[HSE06 at r2SCAN's lattice] gallium nitride GaN, vacancy–F defect pair (V_Ga–F_i), Cs-symmetric defect, net charge -2: fluorine–nitrogen bond distance in the defect center = 1.427 Å